First-principles data

Formula  Symmetry  Theory  Result
Ti5NbPt2  P-4m2  r2SCAN  log moment slope with log volume 1.68; hydrostatic bulk modulus 176 GPa
AgCu$_{8}$Mg$_{3}$  P3m1  r2SCAN  field gradient Vzz (Ag) -1.41 ×10²¹ V/m²; field gradient's asymmetry (Ag) 0.00
Al$_{6}$Hf$_{6}$N  Fd$\bar{3}$m  r2SCAN  elastic constant (C11) 282 GPa; elastic constant (C12) 63.9 GPa; elastic constant (C44) 88.7 GPa
RbYCdCl6  P-31c  r2SCAN+rVV10 shifted to the HSE06 gap  refractive index at 589 nm (across c) 1.70; refractive index at 589 nm (along c) 1.68